Simulation summary

With PBE+U, we obtain for Fe1 Mn1 O6 Sr3 (R-3c, rhombohedral) an atomic volume of 13.6 Å^3/atom.
Calculations on Sc1 Se2 Te2 V1 (P-6m2, hexagonal) (+2% biaxial strain parallel to (0001), zero out-of-plane strain) with PBE+D3(BJ) yield a density of states N(E) averaged over approximately E_F ± 0.2 eV of 0.567 states/eV per atom, a spin polarization P close to the Fermi level of -23.50 %, a largest local spin magnetic moment μ_spin of 0.937 μ_B, an E(ε) − E(0) of 5.511 meV/atom and an average in-plane stress (tensile positive) of 1.938 GPa.
Calculations on Hg3 S2 Te1 (P3m1, trigonal) with Stillinger-Weber (force field) yield a G_VRH of 17.57 GPa, an E_Hill of 47.69 GPa, an elastic constant C11 of 77.14 GPa, an elastic constant C12 of 43.33 GPa, an elastic constant C13 of 43.01 GPa and an elastic constant C33 of 90.28 GPa.
Calculations on a sheet of GeS2 with PBEsol yield a m_e* of 0.29 m₀.
With LDA, we obtain for S2 Se1 Zn3 (I-4m2, tetragonal) (ε_biax = -1% in the (001) plane) a harmonic mean of the directional hole effective masses of 0.298 m₀, an E(ε) − E(0) of 1.193 meV/atom and an average in-plane stress (tensile positive) of -0.987 GPa.
With rev-vdW-DF2, we obtain for Ge2SiC (P3m1) (at 1.5 GPa) an atomic volume of 16.2 Å^3/atom.
Calculations on hexagonal La2O3 (at a pressure of 3 GPa) with PBE0@PBE yield a calculated direct band gap of 6.542 eV. Experiment gives La2O3 (C-form, Ia-3) an optical gap of 5.6 eV (film, onset of strong absorption, UV absorption edge).
Calculations on PbZrNAs (P3m1) with PBE yield a density of states N(E) averaged over approximately E_F ± 0.2 eV of 0.415 states/eV per atom and an average Fermi velocity of 6.929 10⁵ m/s.
With rev-vdW-DF2, we obtain for ordered W0.25Mo0.75S0.75Te1.25 (Pm, monoclinic) (at a pressure of 1 GPa) a first-shell Te bond distance (max.) of 2.741 Å and a (V − V_0)/V_0 of -2.538 %.
With HSE06, we obtain for Cs2SnPbCl6 (P4/mmm) (-2% biaxial strain in the (001) plane) a calculated band gap of 1.44 eV.
Calculations on Na1 O3 Sb1 (P4/mbm, tetragonal) with r2SCAN yield a density ρ of 5.564 g/cc, an average nearest-neighbor distance ⟨d_NN⟩ of 2.063 Å, a lattice parameter a of 5.402 Å, a lattice constant c of 3.943 Å and a min. NN distance for Na of 2.432 Å. In experiments on Na1 O3 Sb1 (R-3), the density is 4.8 g/cm³ (powder, commercial grade, about 95% pure).
Calculations on cubic Cs3AlF6 (uniaxial strain ε = +1% along [110]) with r2SCAN (remark: doubtful: differences from other cells or methods may come from unequal k-meshes, smearings or other settings) yield a static relative permittivity of 9.5.
With PBE, we obtain for O4 Sn1 Zr1 (P-4m2, tetragonal) a density ρ of 6.412 g/cc, an average nearest-neighbor distance ⟨d_NN⟩ of 2.058 Å, a lattice parameter a of 3.612 Å, a lattice constant c of 5.437 Å and a mean bond length between the Zr site and its 4 nearest neighbours of 2.053 Å.
With rev-vdW-DF2, we obtain for S1 Sn1 Te1 (R3m, rhombohedral) (at a pressure of 2 GPa) an atomic volume of 26.3 Å^3/atom.
With LDA, we obtain for a 2D sheet of Si1 Te3 Zn1 a calculated band gap of 0.00 eV.
Calculations on Co7 Mo6 (R-3m, rhombohedral) (ε_biax = +0.8% in the (0001) plane) with PBEsol yield a net magnetic moment μ of 0.13 μB per atom.